Computed values

Pt2Zn2Ga in P-3m1, trigonal by r2SCAN -> average Pt Bader charge -0.97 e, average Zn Bader charge 0.57 e, average Ga Bader charge 0.81 e
Y2Pt4Al3 in Cmce, orthorhombic by r2SCAN -> electric field gradient Vzz at Y 2.99 ×10²¹ V/m², asymmetry parameter η of the Y EFG tensor 0.40